DFT results

When Bi substituting for Zn in stannite Cu2ZnSiTe4 [I-42m] (1 in 4) is calculated with DFT-r2SCAN, the lattice constant a is 6.098 Å, the lattice constant c is 11.85 Å, the mean distance from the doped site to its 4 nearest neighbours is 3.021 Å and the change in volume per atom is 3.570 %.
We ran r2SCAN+D3(BJ) on Se incorporated on the Sb sublattice (SeSb) (next to 4 In) in AlAs3In4Sb2 [R3m] (1/8 substitution) and found that its density of states within about 0.4 eV of the Fermi level is 0.124 states/eV per atom.